At the optB88-vdW//r2SCAN+rVV10 level, HfCl4 adsorbed on a full inhibitor layer of HCOOH (bound by HCOOH → CHO2* + ½ H2; 7.6 per nm²), less one molecule per cell, on bare Ru(0001) surface (1.57 nm² supercell) (remark: not checked against measurements; the inhibitors move aside, over an unknown barrier) shows a molecular adsorption energy (negative if bound) of -1.80 eV.
According to PBEsol, Si on Cu's site in CuAl (C2/m) (the 4i Cu site whose nearest neighbor is Al at 2.38 Å, cell with β = 125°) (remark: not checked against measurements) has a formation energy relative to that of Si's most stable site (extreme Cu-rich limit, where a native defect costs no energy) of 0.95 eV, a formation energy relative to that of Si's most stable site (extreme Al-rich limit, where a native defect costs no energy) of 0.18 eV and a formation energy relative to that of Si's most stable site (chemical potentials midway between their two extremes) of 0.49 eV.
At the r2SCAN+rVV10 level, a double selenium vacancy on adjacent sites of one atomic plane in suspended monolayer 2H-MoSe2 (remark: the carrier is lower when delocalised; such values missed their lab check) shows a transition level above valence band (+1/0) of -0.46 eV, a transition level below conduction band (+1/0) of 2.04 eV and a transition level relative to the vacuum level (+1/0) of -6.04 eV.
At the r2SCAN on r2SCAN+rVV10 geometries level, a surface Ru atom (bonded to 6 Al and 4 Ru, and to Al of the adsorbate; level with the adsorbate-free surface's top heavy atom) beside reacted AlMe2(OiPr) (split into C4H10AlO (on Al and Ru) and CH3 (on Ru)) on clean RuAl(110) surface (adsorption density 1.00 nm⁻²) (remark: other products may be lower) shows a Bader charge of Ru (ground state) of -2.21 e and a Bader charge of Ru (with the core hole, counting its charge) of -1.98 e.
At the CCSD(T)//PBE0-D3(BJ) level, the gas-phase reaction Ti2Br8 → 2 TiBr4 (remark: not checked against measurements) shows a dissociation enthalpy at 298 K of 15.6 kJ/mol.
According to r2SCAN-D4//ωB97X-D3(BJ), the gas-phase dissociative ionization e⁻ + PO(OH)2 → PO(OH) + OH⁺ + 2 e⁻ (remark: not checked against measurements) has a thermochemical threshold energy at 0 K of 15.59 eV.
According to HSE06, interstitial Au in β-Si3N4 (P63/m) (in its lowest form at each charge) (remark: not checked against measurements) has a transition level above valence band (+1/0) of 3.30 eV, a pressure coefficient of the transition level's height above the valence band (+1/0) of 3 meV/GPa and a pressure coefficient of the transition level's depth below the conduction band (+1/0) of 10 meV/GPa.
At the r²SCAN level, LiGa (Fd-3m) (r2SCAN structure) shows a ballistic conductance per area (across the (001) plane) of 0.0953 ×10¹⁵ S/m², a ballistic conductance per area (across the (110) plane) of 0.0947 ×10¹⁵ S/m² and a ballistic conductance per area (across the (111) plane) of 0.0934 ×10¹⁵ S/m².
According to harmonic transition-state theory on r2SCAN+rVV10//rev-vdW-DF2, decomposition of adsorbed Rh(PF3)4 to adsorbed Rh(PF3)3 and adsorbed PF3 on the Rh(111) surface (remark: the same calculation in rev-vdW-DF2 missed its lab check on barriers; the slab's lower magnetic state isn't used) has a log10 of the forward rate constant in s⁻¹ (200 °C) of 11.3, a log10 of the forward rate constant in s⁻¹ (300 °C) of 11.5 and a log10 of the forward rate constant in s⁻¹ (400 °C) of 11.7.
At the ωB97M-V//ωB97X-D3(BJ) level, the gas-phase dissociation InMeBr2⁻ → InBr2 + CH3⁻ (remark: not checked against measurements) shows a dissociation energy at 0 K of 4.24 eV.
According to rev-vdW-DF2, subsurface interstitial O under the Ni-terminated δ-Ni2Si(100) surface (axes b < a < c, the most weakly bound atom of an adsorbed layer of 9.6 O atoms/nm² (5 per cell), with the others left on the surface, most stable site up to 2.15 Å deep) (remark: a host atom moved far off its site; metastable, as a structure with a displaced host atom lies lower) has a largest displacement of a host atom (in the cell, from all its O atoms together) of 1.02 Å and a strain energy of the host lattice (in the cell, from all its O atoms together) of 3.25 eV.
At the rev-vdW-DF2//r2SCAN+rVV10 level, the reaction O-Si(nPr)Cl2* + H2O → O-Si(nPr)Cl(OH)* + HCl (co-reactant's ligand exchange; following O-H* + Si(nPr)Cl3 → O-Si(nPr)Cl2* + HCl; the grafted Si is bonded to one O of the surface) on α-cristobalite SiO2(101) with 4.9 single silanols per nm² (1.63 nm² cell) (remark: r2SCAN+rVV10 missed its lab check on barriers) shows an activation barrier (from the adsorbed state) of 0.66 eV, a transition-state energy (relative to the separated reactants) of 0.12 eV, a reverse barrier (from the adsorbed products) of 0.85 eV and an overall barrier (largest rise from any state to a later one, desorption included) of 0.66 eV.
At the r²SCAN level, an interstitial Ge atom (Ge_{i}) in diamond cubic Si (Fd-3m) (global-minimum configuration found for each charge state) shows an isotropic principal value of the elastic dipole (positive if it expands the crystal) (charge +2, Fermi level at the valence band top) of 9.8 eV.
At the dielectric-dependent range-separated hybrid r2SCAN level, free-standing monolayer MoS2 (2H) under 4% biaxial tension shows a computed band gap of 1.76 eV.
At the rev-vdW-DF2//r2SCAN+rVV10 level, the reaction Hf* + F* + H(Me2amd)(g) → Hf(Me2amd)* + HF(g) (Me2amd = N,N'-dimethylacetamidinate) at a top Hf atom (originally bonded to 5 F and 1 O) on amorphous HfO2 with 6.7 F per nm² (1.19 nm² cell) (remark: not checked against measurements; one patch of a glass that a learned potential made; the surface is metastable, as it has a lower form) shows a reaction energy of the ligand's uptake of 0.05 eV.
According to HSE06 on r2SCAN+rVV10 geometries, an isolated slab with 8 metal-atom layers built from bulk ferroelectric Pca21 ZrO2 in the (101) orientation (polar direction c, 37 Å² surface cell with 1 H⁺ attached to the negative face and 1 NH2⁻ to the positive face) (remark: not checked against measurements) has a surface energy (mean of both faces, relative to the crystal and free NH3 at 0 K) of 1.30 J/m², an energy relative to the bulk monoclinic (P21/c) phase and free NH3 at 0 K of 439.4 meV per cation, an energy of the crystal that it was cut from relative to the bulk monoclinic (P21/c) phase of 62.7 meV per cation and an energy change from the bare film (per pair of charges put on the faces, taking up NH3, negative if favorable) of -2.202 eV.
According to r2SCAN+rVV10, monoclinic (P21/c) ZrO2 with Ga on 3.12% of cation sites and F on 1.56% of anion sites (zero external stress, random alloy modelled by one Zr31GaO63F SQS) (remark: not checked against measurements) has a mean optical permittivity of 4.83.
At the ωB97M-V/SMD//B3LYP-D4 level, the aqueous cleavage of the Si-H bond of Si(SiH3)3-H (a cluster model of silicon) by HF (3 further explicit waters, etchant at 1 mol/L, direct path with no adduct) (remark: this method missed its lab check) shows a Gibbs energy of the reactant complex relative to the separated reactants (25 °C) of 31.5 kJ/mol, a Gibbs energy of the transition state relative to the separated reactants (Si-F forms, Si-H breaks and 4 H transfers, 25 °C) of 106.3 kJ/mol and a Gibbs energy of the product complex relative to the separated reactants (25 °C) of -22.6 kJ/mol.
At the LAK on r2SCAN geometries level, a Ga atom (bonded to 4 O; 3.73 Å from the defect) at an O vacancy (charge 0; the missing O was bonded to 2 In and 2 Zn; nearest metals In at 2.1 Å, In at 2.1 Å, Zn at 2.5 Å, Zn at 2.6 Å and Ga at 3.7 Å) in amorphous InGaZnO4 with a low mass density of 5.24 g cm⁻³ (remark: such values missed their lab check; a learned potential made the glass; includes a lasting rearrangement of the glass) shows a quadrupole coupling C_Q of ⁷¹Ga of 6.5 MHz.
According to PBE0-D3(BJ)//ωB97X-D3(BJ), the gas-phase ligand-exchange reaction BCl3 + Zn(C2H5)2 → BCl2CH2CH3 + Zn(C2H5)Cl (remark: not checked against measurements) has an activation enthalpy at 298 K (from separated reactants, singlet path) of 10.1 kJ/mol.
According to scalar-relativistic PBE0, a pair of neutral Fe and I atoms in vacuum (lowest electronic state found, relative to the separated-atom limit) (remark: not checked against measurements) has an interaction energy (0.3 Å apart) of 8567.4 eV, an interaction energy (0.35 Å apart) of 5789.7 eV, an interaction energy (0.4 Å apart) of 4055.1 eV, an interaction energy (0.45 Å apart) of 2918.5 eV, an interaction energy (0.5 Å apart) of 2095.5 eV and an interaction energy (0.6 Å apart) of 1124.1 eV.
At the HSE06 level, Te_S in free-standing monolayer 1T-PtS2 shows a most stable charge with Fermi level in mid gap of 0.00 e and an only stable charge of 0.00 e.
At the r2SCAN+rVV10 level, the short-circuited Au/BaTiO3/Au heterostructure (tetragonal P4mm film, all layers (001)-oriented) (16 cation planes thick, ending in TiO2 below and BaO above, fcc Au strained to fit the film, abrupt single-domain model, polarized toward the top interface, reached by spontaneous reversal from the opposite polarity, at the interface that the polarization points toward) (remark: not checked against measurements) shows an areal density of contacts from the film's Ba to the electrode's Au of 6.4 per nm², a shortest length of contacts from the film's Ba to the electrode's Au of 3.27 Å and a mean length of contacts from the film's Ba to the electrode's Au of 3.27 Å.
At the r²SCAN level, Na_Cu in a-Cu50Ta50 (mean value over the sites sampled) (remark: not checked against measurements; a learned potential made the glass; only 2 sites gave a value) shows a substitution energy (against bulk Na and bulk Cu) of 2.64 eV.